Within optB86b-vdW, a parallel bilayer of CdI2-type ZnCl2 on GaS in AbbA AbC stacking (sites lettered from the bottom, anions in capitals, strained to a common lattice) (remark: not checked against measurements) is found to have an E<sub>rel</sub> vs. AbbA BcA stacking of 55.26 meV per unit cell, a spacing of the atomic planes bounding the van der Waals gap of 3.657 Å and a potential step (top vacuum minus bottom vacuum) of 37.3 mV.